DFT results

Calculations on amorphous TiO2 on SiGe with dielectric-dependent PBE0 (remark: a learned potential made the glass; this method failed its lab check) yield a calculated gate dielectric bandgap of 4.660 eV.
Calculations on the amorphous La0.8Zr0.2O0.97N0.42/GaN interface with dielectric-dependent PBE0 (remark: a learned potential made the glass) yield a calculated gate dielectric bandgap of 3.342 eV.
Calculations on the amorphous Hf0.6Ta0.4O2.2/InP interface with dielectric-dependent PBE0 (remark: a learned potential made the glass; this method failed its lab check) yield a calculated gate dielectric bandgap of 5.910 eV.
Calculations on amorphous BaO on GaP with dielectric-dependent PBE0 (remark: a learned potential made the glass; this method failed its lab check) yield a calculated gate dielectric bandgap of 3.696 eV.
Calculations on the amorphous Ti0.7Hf0.3O1.71N0.19/4H-SiC interface with dielectric-dependent PBE0 (remark: a learned potential made the glass) yield a calculated gate dielectric bandgap of 4.244 eV.
With dielectric-dependent PBE0, we obtain for the amorphous B0.8Ta0.2O1.7/Ga2AsP interface (remark: a learned potential made the glass; this method failed its lab check) a calculated gate dielectric bandgap of 7.527 eV.
With dielectric-dependent PBE0, we obtain for the amorphous Sc0.7Si0.3O1.41N0.16/GaN interface (remark: a learned potential made the glass) a calculated gate dielectric bandgap of 5.893 eV.
Calculations on the amorphous Be0.4Ca0.6O/GaN interface with dielectric-dependent PBE0 (remark: a learned potential made the glass) yield a calculated gate dielectric bandgap of 5.756 eV.
With dielectric-dependent PBE0, we obtain for amorphous Al0.5Ho0.5O0.91N0.39 on GaN (remark: a learned potential made the glass; 4f levels left out) a calculated gate dielectric bandgap of 4.447 eV.
Calculations on the amorphous Al0.7Si0.3O0.66N0.66/GaN interface with dielectric-dependent PBE0 (remark: a learned potential made the glass) yield a calculated gate dielectric bandgap of 5.373 eV.
Calculations on the amorphous Si0.9Ca0.1O1.9/Si interface with dielectric-dependent PBE0 (remark: a learned potential made the glass; this method failed its lab check) yield a calculated gate dielectric bandgap of 8.661 eV.
With dielectric-dependent PBE0, we obtain for the amorphous B0.9Y0.1O1.5/GaN interface (remark: a learned potential made the glass) a calculated gate dielectric bandgap of 9.211 eV.